{"compound": "gas-phase dissociative electron attachment e⁻ + NiF(dmap) → NiF⁻ + dmap", "system": "dmap: 1-dimethylamino-2-propoxo", "method": "ωB97M-V//ωB97X-D3(BJ)", "remark": "not checked against measurements; a ground state's spin is unsure; an electronic state is unsure", "thermochemical threshold energy at 0 K [eV]": 3.11}
{"compound": "Mg(NCO)⁺ + Cl + 2e⁻ channel in electron ionization of gaseous MgCl(NCO)", "method": "CCSD(T)//ωB97X-D3(BJ)", "remark": "not checked against measurements", "thermochemical threshold energy at 0 K [eV]": 12.52}